Simulation summary

Y2Pt (space group Pnma), Zn substituting for Pt, 1 in 8
functional: r2SCAN
lattice parameter along the a axis: 7.129 Å
b: 4.818 Å
cell parameter along the c axis: 8.833 Å
average distance from the impurity site to the 7 nearest atoms: 3.027 Å
lattice volume change on a per-atom basis: 0.423 %